Relaxed structures from a DFT study of the reaction O-H* + GeMe4 → O-GeMe3* + CH4 (first ligand exchange) on hydroxylated α-Al2O3(0001), with 15.3 bridging OH per nm²

They can include metastable forms, forms that only their symmetry keeps from distorting, and reference structures, such as a clean host or a free molecule. Many lattices were held, and may come from another functional. Learned potentials proposed many of the starting structures, and made any amorphous part.

A slab (49 Al, 3 C, 1 Ge, 29 H and 84 O atoms), relaxed in r2SCAN+rVV10 with the first 35 atoms held:
166
Lattice="12.5758 0 0 -6.2879 10.891 0 0 0 25" pbc="T T F"
Al 0.001 0 6
Al 8.085 1.556 6
Al 3.594 3.112 6
Al -0.897 4.668 6
Al 7.187 6.224 6
Al 2.696 7.78 6
Al -1.796 9.335 6
O 11.002 0.59 6.137
O 1.299 1.069 6.137
O 3.871 1.453 6.137
O 6.511 2.146 6.137
O 9.383 2.625 6.137
O -0.621 3.009 6.137
O 2.019 3.702 6.137
O 4.892 4.181 6.137
O 7.464 4.565 6.137
O -2.472 5.258 6.137
O 0.401 5.737 6.137
O 2.972 6.121 6.137
O 5.612 6.814 6.137
O -4.091 7.293 6.137
O -1.519 7.677 6.137
O 1.121 8.369 6.137
O 3.994 8.848 6.137
O 6.565 9.233 6.137
O -3.37 9.925 6.137
O -0.498 10.404 6.137
O 2.074 10.788 6.137
Al 5.39 1.038 7.002
Al 0.899 2.594 7.002
Al 8.984 4.149 7.002
Al 4.492 5.705 7.002
Al 0.001 7.261 7.002
Al -4.49 8.817 7.002
Al 3.594 10.373 7.002
Al 2.695 0.518 7.281
Al 10.78 2.072 7.278
Al 6.291 3.631 7.278
Al 1.797 5.191 7.279
Al -2.696 6.744 7.273
Al 5.388 8.298 7.282
Al 0.902 9.852 7.278
O 4.275 0.071 8.282
O 6.788 0.557 8.275
O 9.603 0.929 8.276
O -0.212 1.623 8.28
O 2.296 2.123 8.293
O 5.111 2.491 8.285
O 7.871 3.174 8.278
O 10.38 3.667 8.271
O 0.622 4.04 8.284
O 3.38 4.725 8.283
O 5.888 5.219 8.282
O 8.697 5.598 8.273
O -1.125 6.292 8.259
O 1.399 6.783 8.273
O 4.209 7.15 8.279
O 6.97 7.846 8.28
O -3.098 8.342 8.274
O -0.288 8.715 8.271
O 2.482 9.399 8.276
O 4.995 9.893 8.275
O -4.773 10.271 8.28
Al 0.001 0 9.15
Al 8.094 1.546 9.148
Al -0.908 4.672 9.131
Al 7.19 6.221 9.149
Al -1.8 9.335 9.15
Al 3.601 3.113 9.151
Al 2.699 7.78 9.179
Al 5.398 1.032 9.605
Al 0.9 2.604 9.619
Al 8.977 4.14 9.602
Al 4.492 5.708 9.604
Al -0.011 7.277 9.591
Al -4.495 8.815 9.608
Al 3.595 10.353 9.611
O 0.158 5.627 10.394
O -1.53 7.904 10.443
O 1.307 8.248 10.441
O 8.366 0.111 10.457
O 11.192 0.469 10.465
O 1.118 0.973 10.473
O 3.865 1.681 10.455
O 6.709 2.028 10.453
O 9.2 2.51 10.46
O -0.628 3.222 10.458
O 2.217 3.619 10.535
O 4.699 4.088 10.505
O 7.467 4.785 10.458
O -2.304 5.135 10.456
O 2.976 6.306 10.453
O 5.806 6.691 10.462
O 8.303 7.186 10.463
O 3.802 8.729 10.462
O 6.566 9.457 10.463
O -3.187 9.812 10.468
O -0.683 10.295 10.463
Al 1.682 5.257 11.329
Al 2.697 0.511 11.374
Al 10.779 2.057 11.382
Al 6.319 3.624 11.374
Al -2.677 6.74 11.377
Al 5.368 8.286 11.371
Al 0.918 9.829 11.375
Al 12.553 0.009 11.721
Al 8.071 1.553 11.716
Al 3.61 3.103 11.716
Al -0.947 4.66 11.696
Al 7.178 6.248 11.717
Al -1.807 9.347 11.722
Al 2.595 7.686 11.805
O 5.169 2.609 12.511
O 4.236 7.274 12.536
O -0.259 8.876 12.528
O 6.95 0.426 12.602
H 4.858 0.573 12.614
O 9.613 1.08 12.556
O -0.421 1.534 12.629
O 7.682 3.084 12.624
O 10.521 3.535 12.605
H 8.455 3.678 12.646
O 0.604 4.236 12.562
O 6.083 5.095 12.627
O 8.723 5.772 12.563
O -1.292 6.2 12.595
O 1.565 6.524 12.596
H -0.463 6.728 12.603
O 6.764 7.764 12.623
O -2.921 8.213 12.615
H 7.516 8.381 12.642
O 2.27 9.279 12.632
O 5.14 9.762 12.609
H 3.052 9.859 12.638
O -4.761 10.448 12.569
O -2.211 10.881 12.618
O 2.502 2.011 12.662
H 0.321 2.163 12.656
H 4.002 5.347 12.703
O 3.385 4.592 12.897
H 0.724 4.923 13.239
H 7.341 0.102 13.418
H 2.978 1.603 13.394
H 5.416 2.748 13.424
H -1.627 3.27 13.424
H 6.551 4.776 13.405
H 4.381 7.543 13.443
H -2.484 7.908 13.416
H 0.007 8.898 13.446
H 5.543 9.458 13.427
H 9.783 1.334 13.464
H 8.886 6.061 13.462
H -4.612 10.713 13.477
H 1.134 3.045 14.747
Ge 3.154 4.59 14.747
H 2.818 7.074 14.855
H 4.356 2.344 15.197
H 5.528 3.689 15.221
C 1.434 3.916 15.327
H 0.659 4.681 15.264
H 4.526 6.666 15.266
C 3.477 6.386 15.388
C 4.511 3.387 15.484
H 1.565 3.637 16.378
H 3.24 6.404 16.456
H 4.424 3.445 16.573
